[r2SCAN] RuB2-type osmium diboride: formation energy = -0.2 eV per atom